## unsupported (100) nanosheet of 6 cation layers taken from cubic rock-salt GaN (Fm-3m), pristine surface
r²SCAN+rVV10 results
remark: not checked against measurements; the k-mesh can miss a band edge
E$_{ea}$ relative to the bulk conduction-band edge (mean of both sides): 3.77 eV

## gaseous AsHBr, name: bromohydridoarsenic
ωB97X-D3(BJ) results
net Hirshfeld charge on the As atom: 0.14 e
net Hirshfeld charge on the H atom: -0.02 e
net Hirshfeld charge on the Br atom: -0.12 e
As Hirshfeld spin population: 0.86
H Hirshfeld spin population: 0.03
Br Hirshfeld spin population: 0.12

## amorphous In-Zn oxide (In:Zn = 1:1), O atom (bonded to 2 In and 2 Zn; 3.07 Å from the defect) at an O vacancy (charge 0; the missing O was bonded to 2 In and 1 Zn; nearest metals Zn at 1.7 Å, In at 1.7 Å, In at 2.1 Å, In at 3.2 Å and In at 3.4 Å)
LAK on r²SCAN geometries results
remark: such values missed their lab check; a learned potential made the glass
nuclear quadrupole coupling constant C_Q of ¹⁷O: -2.08 MHz

## amorphous Ga-Zn oxide (Ga:Zn = 1:2), O atom (bonded to 1 Ga and 3 Zn; 3.90 Å from the defect) at interstitial H (charge +1; as a hydroxyl; nearest metals Ga at 2.4 Å, Zn at 2.5 Å, Zn at 2.5 Å, Zn at 2.6 Å and Zn at 2.8 Å)
r2SCAN meta-GGA results
remark: such values missed their lab check; a learned potential made the glass; includes a lasting rearrangement of the glass; the sign means little, as η is near 1
nuclear quadrupole coupling constant C_Q of ¹⁷O: 3.49 MHz
electric field gradient asymmetry parameter: 0.91

## acetone adsorbed on bare cubic TaN(100), distorted, intact molecule, surface coverage 0.65 nm^-2
rev-vdW-DF2 results
remark: the same calculation in r2SCAN+rVV10 missed its lab check; the thin slab distorts; the surface is metastable, as it has a lower form
ΔE$_{ads}$ (negative means binding): -2.06 eV

## reaction Co(acac)3(g) + 2 SiH3CH3(g) → CoSi2(s) + 2 CH3CCH(g) + 3 CH2CO(g) + C2H4(g) + 3 CO(g) + 15/2 H2(g), acac: acetylacetonate
ωB97M(2) with measured sublimation enthalpies and rev-vdW-DF2's formation energy of the solid results
remark: the same calculation in ωB97M-V missed its lab check
ΔH(298 K) of reaction: 11.70 eV

## gallium-I, geometry optimized at the r²SCAN level, axis convention a < c < b
HSE06 + Boltzmann transport with a constant mean free path results
remark: the same calculation in r2SCAN missed its lab check; a component's sign depends on the scattering that is assumed; so anisotropic that a polycrystal's value can lie far from the mean
weak-field ordinary Hall coefficient at 295 K with the magnetic field along the a axis: -1.41 ×10⁻¹⁰ m³/C
ordinary R$_H$ at 295 K (H ∥ b, low-field limit, negative if electron-like): 2.27 ×10⁻¹⁰ m³/C
low-field ordinary Hall coefficient R$_H$ at 295 K for B ∥ c: -6.01 ×10⁻¹⁰ m³/C
directional mean of the ordinary Hall coefficient for ω$_{cτ}$ ≪ 1 at 295 K (R$_H$ < 0 for electrons): -1.72 ×10⁻¹⁰ m³/C

## cleavage of bromine from surface-bound Al(C$_2$H$_5$)Br$_2$, with Al(C$_2$H$_5$)Br and Br both staying adsorbed, on Al$_3$Ti(110) terminated by aluminum
r²SCAN+rVV10//rev-vdW-DF2 results
remark: this method puts whole depositions too far uphill
reaction energy relative to isolated adsorbed species, without coadsorbate interactions: 0.13 eV

## In-Ga-Zn oxide (amorphous, 1:2:1 metal atomic ratio), O atom (neighbours Ga at 1.86 Å (which has 3 O), Ga at 2.01 Å (5 O), In at 2.14 Å (6 O), Zn at 2.21 Å (5 O); 3.04 Å from the defect) at an O vacancy (charge +1; the missing O was bonded to 1 In, 2 Ga and 1 Zn; nearest metals Ga at 1.8 Å, In at 2.4 Å, Ga at 2.4 Å, Zn at 2.4 Å and Ga at 3.5 Å)
LAK on r²SCAN geometries results
remark: not checked against measurements; a learned potential made the glass; this form is never the stable one in HSE06
A$_{iso}$(¹⁷O): -45.4 MHz
principal ¹⁷O HFCC (smallest in magnitude): -34.2 MHz
principal ¹⁷O HFCC (middle in magnitude): -34.7 MHz
largest-magnitude principal value of the ¹⁷O hyperfine tensor: -67.4 MHz

## polar orthorhombic (Pca21) ZrO$_2$ with Ba on 3.12% of the cation sites and Nb on 6.25% of the cation sites, stress-free, Zr$_{29}$Nb$_2$BaO$_{64}$ SQS supercell, one configuration
r²SCAN+rVV10 results
one third of the trace of the static dielectric tensor at fixed strain: 27.3
ε$_{aa}$(0) at fixed strain, a being the long axis: 23.3
static relative permittivity ε$_r$ along the b axis at constant strain: 30.0
static dielectric constant along the polar c axis at fixed strain: 28.6

## reaction Ti(N(CH3)2)3(NH2)(Cp)* → Ti(N(CH3)2)2(NH2)(Cp)* + N(CH3)2* on N/Ti-terminated TiN(100)
RPBE//rev-vdW-DF2 results
remark: this method puts whole depositions too far uphill
reaction energy relative to isolated adsorbed species, without coadsorbate interactions: -1.12 eV

## freestanding HfO$_2$ membrane with (010) faces and 7 cation layers, derived from the polar oIII polymorph (Pca2_1), polar c axis, bare surfaces
r²SCAN+rVV10 results
remark: not checked against measurements
effective coordination number in cation layer 7, counted from the surface with the higher vacuum level: 4.9

## clean AlN(10$\bar{1}$0) surface, Cl atom (in ClMoO2; bonded to Mo, and to Al of the surface) of reacted MoO2Cl2 (split into ClMoO2 (on Al and N) and Cl (on Al)), 1.08 nm⁻² coverage
HSE06 ΔSCF on r²SCAN+rVV10 geometries results
remark: not checked against measurements; other products may be lower
Cl 2p3/2 CLS vs. Mo-bonded Cl in gas-phase MoO$_2$Cl$_2$: -3.00 eV

## ZrO$_2$ (zirconia) in No. 29, cadmium at the zirconium position
r2SCAN meta-GGA results
number of unpaired electrons in the 0 charge state: 0.0
number of unpaired electrons in the -1 charge state: 1
number of unpaired electrons in the -2 charge state: 0.0
Cd site-projected magnetic moment inside the PAW augmentation sphere, defect charge -1: 0.07 μ_B

## HCl-induced cleavage of the Si–H bond in a Si(OSiH$_3$)$_3$-H cluster representing native silicon oxide in water, 3 additional explicit water molecules, 1 M preassociated etchant, direct pathway without adduct formation
ωB97M-V/SMD//B3LYP-D4 results
remark: this method missed its lab check
Gibbs free energy of the reactant complex relative to the separated reactants at 25 °C: 28.1 kJ mol⁻¹
G(TS) − ΣG(isolated reactants) at 25 °C for Si–Cl formation and Si–H scission with transfer of 2 H: 132.7 kJ mol⁻¹
Gibbs free energy change from the separated reactants to the product complex at 25 °C: -19.9 kJ mol⁻¹

## Nb$_2$O$_5$ in non-crystalline form, one Ar atom, TS geometry at one supercell's bottleneck, ringed by 5 Nb and 5 O atoms and centred 1.91 Å from the nearest atom of the empty host, with a closest Ar–O contact of 2.48 Å
r²SCAN+rVV10 results
remark: a learned potential made the glass; bonds of the glass change
Bader charge on Ar: 0.00 e
maximum atomic displacement of the glass: 0.63 Å
energy cost of deforming the glass: 1.21 eV
residual E$_{strain}$ (gas removed): 0.11 eV